Calculated properties

TiCl4 on Ge(110) terminated by one H atom per surface Ge atom, not dissociated, surface concentration 0.74E14 cm-2 / r2SCAN+rVV10 / shortest nonbonded Ti···H distance between adsorbate Ti and surface H 3.06 Å / largest Ti-Cl bond length change upon adsorption 0.006 Å